First-principles data

crystal & symmetry & theory & result \\
\hline
AgH$_3$F$_4$ & R$\bar{3}$c & DFT (r2SCAN) & hole eff. mass (ab plane) 4.6 m_0; effective hole mass along the crystallographic c axis 10 m_0 \\
Y$_3$AmV$_4$O$_{16}$ & C222 & DFT (r2SCAN) & hole effective mass along [100] 16 m_0 \\
NaCa2SbO & P4/mmm & DFT (r2SCAN) & hole eff. mass (ab plane) 0.52 m_0; effective hole mass along the crystallographic c axis 0.14 m_0 \\
Fe$_2$InBr$_8$ & Cm & r²SCAN+U+rVV10 & effective hole mass along the crystallographic c axis 4.8 m_0; effective hole mass parallel to b 25 m_0 \\
KGa$_2$Cl$_7$ & Pna2$_1$ & r²SCAN+rVV10 & effective hole mass parallel to b 16 m_0; effective hole mass along the crystallographic c axis 18 m_0; hole effective mass along [100] 28 m_0 \\
AcHBr$_2$ & P6$_3$/mmc & r²SCAN+rVV10 & hole eff. mass (ab plane) 4.0 m_0; effective hole mass along the crystallographic c axis 3.6 m_0 \\
KAcCoO4 & P21/m & r²SCAN+U & hole effective mass at 2° from the c axis 18 m_0; hole eff. mass (2° from bc-plane normal) 30 m_0 \\
Ba$_3$PdAs$_2$ & Pnma & r²SCAN+rVV10 & effective hole mass parallel to b 0.26 m_0; effective hole mass along the crystallographic c axis 2.2 m_0; hole effective mass along [100] 2.9 m_0 \\
Ca2ZnSb2 & Pnma & r²SCAN+rVV10 & hole effective mass along [100] 0.14 m_0; effective hole mass along the crystallographic c axis 0.59 m_0; effective hole mass parallel to b 0.72 m_0 \\
K$_4$La$_3$PuTe$_8$ & R$\bar{3}$m & r²SCAN+rVV10 & hole eff. mass (ab plane) 2.6 m_0; effective hole mass along the crystallographic c axis 13 m_0 \\
K$_2$MgTe$_2$ & Ibam & r²SCAN+rVV10 & effective hole mass along the crystallographic c axis 1.1 m_0; effective hole mass parallel to b 4.2 m_0; hole effective mass along [100] 11 m_0 \\
LaAg$_3$F$_{12}$ & R$\bar{3}$c & DFT (r2SCAN) & hole eff. mass (ab plane) 28 m_0; effective hole mass along the crystallographic c axis 6.5 m_0 \\